Compound  Symmetry  Case  Method  Volume [Å³ per atom]
Li2TaNbO6  C2  -  DFT-PBE  12.5
WMoS3Se  P3m1  -1.2% uniaxial strain along [0001]  PET-OMat-S+D3(BJ) (machine-learned potential)  17.9